Task: estimate the PET-MAD-S 1.6 (machine-learned potential) result for Si3C2Ge (I-4m2).
Answer: frequency of the lowest Γ-point optical mode (negative values denote imaginary frequencies) 163.1 1/cm

Q: What does PET-OMat-S (machine-learned potential) give for ordered In0.4Ga0.2Al0.4P (No. 44)?
A: The frequency of the lowest Γ-point optical mode (negative values denote imaginary frequencies) is 62.12 1/cm.

Task: estimate the r²SCAN+rVV10 result for SnPbO2 (No. 99).
Answer: frequency of the lowest Γ-point optical mode (negative values denote imaginary frequencies) 101.8 1/cm

Task: estimate the SevenNet-l3i5 (machine-learned potential) result for Cu3Au-type HfRh3 ((001) plane strained biaxially by -2.4%).
Answer: frequency of the lowest Γ-point optical mode (negative values denote imaginary frequencies) 88.86 1/cm

Task: estimate the rVV10 result for 2H-WS2 (P63/mmc).
Answer: frequency of the lowest Γ-point optical mode (negative values denote imaginary frequencies) 25.25 1/cm

Q: What does LDA give for Al2NP (No. 160) (-0.5% strain applied along the [1-100] axis)?
A: The frequency of the lowest Γ-point optical mode (negative values denote imaginary frequencies) is 153.4 1/cm.

Q: What does GFN1-xTB (tight binding) give for ordered AlP0.6As0.4 (No. 8)?
A: The frequency of the lowest Γ-point optical mode (negative values denote imaginary frequencies) is 66.92 1/cm.

Q: What does MACE-MPA-0 (machine-learned potential) give for HfTa2O6 (No. 139)?
A: The frequency of the lowest Γ-point optical mode (negative values denote imaginary frequencies) is 40.65 1/cm.

Q: What does GGA-PBE give for an atomically thin sheet of VTeSe?
A: The frequency of the lowest Γ-point optical mode (negative values denote imaginary frequencies) is 100.9 1/cm.

Task: estimate the GGA-PBE result for ordered Mg0.25Hg0.25Zn0.5Te (No. 115) (-1.5% strain applied along the [100] axis).
Answer: frequency of the lowest Γ-point optical mode (negative values denote imaginary frequencies) 26.09 1/cm

Task: estimate the GGA-PBEsol result for α-diplatinum silicide ((001) plane strained biaxially by +0.5%).
Answer: frequency of the lowest Γ-point optical mode (negative values denote imaginary frequencies) 140.4 1/cm

Q: What does RPBE give for ordered In0.5Ga0.5S (No. 123)?
A: The frequency of the lowest Γ-point optical mode (negative values denote imaginary frequencies) is 62.26 1/cm.

Q: What does GGA-PBEsol give for TaRhIr2 (P4/mmm)?
A: The frequency of the lowest Γ-point optical mode (negative values denote imaginary frequencies) is 128.3 1/cm.

Q: What does LDA give for Ga4As (No. 215)?
A: The frequency of the lowest Γ-point optical mode (negative values denote imaginary frequencies) is -59.73 1/cm.

Q: What does PET-OMAD-S (machine-learned potential) give for HfW (Pm-3m) (+2.4% biaxial strain in the (110) plane, other dimensions held)?
A: The frequency of the lowest Γ-point optical mode (negative values denote imaginary frequencies) is 150.2 1/cm.

Q: What does GFN1-xTB (tight binding) give for ordered Ge0.75Si0.25 (No. 160) ((0001) plane strained biaxially by -0.75%)?
A: The frequency of the lowest Γ-point optical mode (negative values denote imaginary frequencies) is 56.68 1/cm.

Task: estimate the PET-MAD-S 1.6 (machine-learned potential) result for Ga6PAs2Sb3 (No. 6).
Answer: frequency of the lowest Γ-point optical mode (negative values denote imaginary frequencies) 49.06 1/cm

Q: What does rVV10 give for InB2N2P (No. 8)?
A: The frequency of the lowest Γ-point optical mode (negative values denote imaginary frequencies) is -84.98 1/cm.

Q: What does PET-OMat-S (machine-learned potential) give for HfPb4Ge5 (I-4)?
A: The frequency of the lowest Γ-point optical mode (negative values denote imaginary frequencies) is 28.63 1/cm.

Q: What does GGA-PBEsol give for Li2InPb (No. 225)?
A: The frequency of the lowest Γ-point optical mode (negative values denote imaginary frequencies) is 71.90 1/cm.

Q: What does PET-OMat-S (machine-learned potential) give for InBi (P4/nmm) (-2.4% uniaxial strain along [001])?
A: The frequency of the lowest Γ-point optical mode (negative values denote imaginary frequencies) is 28.14 1/cm.

Q: What does GGA-PBEsol give for cubic zirconium mononitride (-2.4% strain along [110], no Poisson relaxation)?
A: The frequency of the lowest Γ-point optical mode (negative values denote imaginary frequencies) is 500.1 1/cm.

Q: What does GGA-PBE give for an atomically thin sheet of ordered Cd0.5Zn0.5Cl2 (+1.2% equibiaxial in-plane strain)?
A: The frequency of the lowest Γ-point optical mode (negative values denote imaginary frequencies) is 58.65 1/cm.

Q: What does PET-OMat-S (machine-learned potential) give for WAl (P-6m2) (on the lattice of TiAl)?
A: The frequency of the lowest Γ-point optical mode (negative values denote imaginary frequencies) is 188.1 1/cm.